| Formula | Space group | System | Functional | Remark | Enthalpy of formation [eV/atom] |
|---|---|---|---|---|---|
| S3Se2Sr6Te | Cm, no. 8 | - | HSE06 | - | -2.2 |
| HfTaGe | P4/nmm | - | optB86b-vdW | doubtful: it includes the strain energy of another functional's geometry | -0.6 |
| Pt4S2Se3Te3 | Cm, no. 8 | nanosheet, 1 layer | N12 | doubtful: it includes the strain energy of another functional's geometry | -0.3 |
| Mo2N6TiZr3 | C2/m, no. 12 | - | OFR2 | doubtful: it includes the strain energy of another functional's geometry | -1.3 |